First-principles data

Crystal & Space group & System & Method & Remark & Result \\
\hline
In$_2$YAl$_3$N$_6$ & Cm & biaxially strained by +0.5% in the (001) plane & DFT-PBEsol & - & maximum first-shell bond length around yttrium 2.224 Å; perpendicular strain ε$_⊥$ along the (001) normal -0.470 % \\
orthorhombic YCrO$_3$ & - & biaxially strained by -0.5% in the (001) plane & DFT-PBE & not the ground state & maximum first-shell bond length around yttrium 2.666 Å; perpendicular strain ε$_⊥$ along the (001) normal 0.461 % \\
YInN$_2$ & C2/m & under uniaxial strain of +1% in the [100] direction & DFT-PBEsol & - & maximum first-shell bond length around yttrium 2.453 Å; mean transverse normal strain -0.236 % \\
YSc$_2$AlN$_4$ & C2/m & biaxially strained by +2% in the (100) plane & DFT-PBE & - & maximum first-shell bond length around yttrium 2.376 Å; perpendicular strain ε$_⊥$ along the (100) normal -0.934 % \\